* the gas-phase oxidative addition Pt(acac)2 + CH3OH → PtH(CH3O)(acac)2, acac: acetylacetonate: transition-state theory with Eckart tunneling on PBE0-D3(BJ)//ωB97X-D3(BJ) (remark: the same calculation in ωB97M-V missed its lab check on rates; may be far slower at low pressure) log₁₀ of the second-order rate constant (cm³ molecule⁻¹ s⁻¹) in the infinite-pressure limit at 100 °C -40.3, log₁₀ of the second-order rate constant (cm³ molecule⁻¹ s⁻¹) in the infinite-pressure limit at 200 °C -34.8, log₁₀ of the second-order rate constant (cm³ molecule⁻¹ s⁻¹) in the infinite-pressure limit at 300 °C -31.1, log₁₀ of the second-order rate constant (cm³ molecule⁻¹ s⁻¹) in the infinite-pressure limit at 400 °C -28.5
* bare Ru(0001), band of the C-C stretch of CH3 bonded to C (2 modes per cell) at the reacting site before the step ZnEt* → Zn* + Et* (earlier: ZnEt2 dissociates at its bond to Et), 1.0 nm² cell: r2SCAN+rVV10 average length of the stretching bonds 1.531 Å, Cartesian spring constant between the bonded atoms along the internuclear axis 16.8 eV/Å²